| Crystal | Symmetry | Functional | K0 [GPa] | expt. |
|---|---|---|---|---|
| Cd3 Hg1 Se3 Te1 | R3m, rhombohedral | r²SCAN+rVV10 | 50 | - |
| Ni1 Pt2 | P-3m1, trigonal | r²SCAN | 234 | - |
| C9 Ga6 K1 O6 Ti18 | P-31m, trigonal | r²SCAN | 107 | - |
| B3 Li1 N6 Na2 Y2 | Pn-3m, cubic | r²SCAN | 104 | - |
| Cu2 Ge1 Te4 Tl1 | I-42m, tetragonal | r²SCAN+rVV10 | 45 | - |
| Al1 Cs1 O4 Ti1 | Pna2_1, orthorhombic | r²SCAN+rVV10 | 39 | - |
| CaC2S2O6F6 | R-3 | r²SCAN+rVV10 | 9 | - |
| MgCoFeO4 | Imma | r²SCAN | 194 | - |
| Li2Hf3N4 | P63mc | r²SCAN | 182 | - |
| Sb5 Si1 Ti10 | I422, tetragonal | r²SCAN | 125 | - |
| CsPd4Te2 | Cmmm | r²SCAN | 38 | - |
| CaPa2CO4 | R-3m | r²SCAN | 153 | - |
| S3 Se1 | P2_1, monoclinic | r²SCAN+rVV10 | 12 | - |
| Pt2Al2Si | P-3m1 | r²SCAN | 166 | - |
| Be12 Hg1 K1 Ni16 Se4 | P4/mmm, tetragonal | r²SCAN | 63 | - |
| Cu1 K15 N16 O16 Si16 | P1, triclinic | r²SCAN | 100 | - |
| Mn1 Ni31 O32 | P2/m, monoclinic | r²SCAN+U | 211 | - |
| O3 Rb2 Th1 | C2/m, monoclinic | r²SCAN+rVV10 | 65 | - |
| Sb2 Se2 Te1 | Pnma, orthorhombic | r²SCAN+rVV10 | 28 | - |
| Si4 Tc1 V1 | Cmmm, orthorhombic | r²SCAN | 212 | - |
| As4 Cs2 In2 K2 Mg1 | Pccm, orthorhombic | r²SCAN | 18 | - |
| KCa2Au4 | I4/mmm | r²SCAN | 38 | - |
| Pb1 Pd4 | I4/m, tetragonal | r²SCAN | 154 | - |
| cubic Hf3N4 | I-43d | r²SCAN | 217 | bulk modulus = 250 GPa (cubic Th3P4 type, approximate, preliminary, pressure derivative fixed at 4) |
| N3 Sb12 Sn1 Ti1 Zr19 | Cm, monoclinic | r²SCAN | 112 | - |
| ordered ZnSe0.5S0.5 | P-4m2, tetragonal | r²SCAN+rVV10 | 74 | - |
| As6 Ca1 La4 Na1 Pt6 | P-3m1, trigonal | r²SCAN | 82 | - |
| CuCrO4 | P-1 | r²SCAN+U+rVV10 | 53 | - |
| MoNiPd | Pmmn | r²SCAN | 246 | - |
| Sc2NiAl4Ge2 | I4/mmm | r²SCAN | 105 | - |
| Cs2 Mg1 Se4 Sn1 | I-42m, tetragonal | r²SCAN+rVV10 | 24 | - |
| As1 Pt8 Te7 | R3m, rhombohedral | r²SCAN | 50 | - |